α-PbO2-type CaCl2 by DFT (LDA) → calculated width of the largest electronic gap close to EF 5.325 eV, calculated HOMO-LUMO gap 5.325 eV [observed: CaCl2 (Pnnm): band gap 10.5 eV (single crystal, XPS and quantum yield)]
Cd4Hg3Te7 [P1, No. 1] by hybrid DFT (HSE06) → calculated width of the largest electronic gap close to EF 0.754 eV, calculated HOMO-LUMO gap 0.754 eV
Cs2RbOCl [Cmcm, No. 63], O-site P, 1/6 substitution by HISS → calculated width of the largest electronic gap close to EF 1.820 eV, calculated HOMO-LUMO gap 1.820 eV, net magnetic moment of the simulation cell (spin only) 1 μB, max. atomic spin moment ms 0.744 μB
FrTl3I4 [Cmmm, No. 65], neutral Tl vacancy (site 2 of 2), 32-atom supercell by hybrid DFT (HSE06) → calculated width of the largest electronic gap close to EF 3.395 eV, calculated HOMO-LUMO gap 0.000 eV